DFT results

Crystal; System; Functional; net unpaired spin on all arsenic atoms combined [electrons]; net unpaired spin on all gallium atoms combined [electrons]; net unpaired spin on all zirconium atoms combined [electrons]
gallium arsenide; Zr replacing Ga, defect charge 0, electron spin 1/2, roughly D2 local symmetry; DD-PBE0 on HSE06 geometries; 0.17; 0.15; 0.68